DFT results

[MACE-MPA-0 (machine-learned potential)] CsBaI3 in Cmcm: mean atomic volume = 55 Å^3/atom
[r²SCAN] WSO6 in Cmmm, no. 65: calculated Eg (direct) = 1.325 eV
[r²SCAN] W2V in I4/mmm, no. 139: mean atomic volume = 15 Å^3/atom
[r²SCAN] Al4B3As7 in Imm2, no. 44: E_f = -0.2 eV/atom
[HSE06] Au2HgSiSSe3 in Cm: calculated electronic band gap = 1.6 eV
[r²SCAN] CoWZrSi2 in I-4m2, no. 119, (001) biaxial strain, ε = -1.5%: magnetic moment per atom = 0.4 μ_B/atom
[PBE0-1/3] C5H5NTe3 in P-1, no. 2, at p = 1.5 GPa (remark: doubtful): calculated Eg (direct) = 1.930 eV
[SCAN+rVV10] ZrTe3 in P4/mmm, no. 123: E_f = -0.2 eV/atom
[r²SCAN] β-PtTi: near-Fermi-level density of states (DOS, window half-width ≈ 0.2 eV) = 1.279 states/eV per atom, average Fermi velocity = 4.179 10⁵ m/s
[SevenNet-0 (machine-learned potential)] Ag2Zn5Al in I4/mmm, started as I4/mmm (remark: without LO-TO splitting): top zone-centre optical mode = 204 cm-1
[HSE06] HgPtF6 in R-3, no. 148, ε_[0001] = -1.6%, uniaxial: calculated Eg (direct) = 3.678 eV, strain energy = 0.206 meV atom⁻¹, uniaxial stress (tension positive) = -0.351 GPa
[LDA] Al2In2PAs3 in Cmm2, no. 35, (001) biaxial strain, ε = -1.5%: calculated electronic band gap = 0.8 eV
[HISS] cubic perovskite ZrBaO3, (110) biaxial strain, ε = -1% (remark: doubtful): hole effective mass (harmonic mean over directions) = 1.154 mₑ
[r²SCAN] MnP-type MoAs, (001) biaxial strain, ε = +2%: calculated electronic band gap = 0.0 eV
[SevenNet-l3i5+D3(BJ) (machine-learned potential)] C24H15F6O8SbS8 in P-1: E_f = -0.5 eV/atom
[optB88-vdW] MoIrCu2Al2 in Fmm2: mean atomic volume = 14 Å^3/atom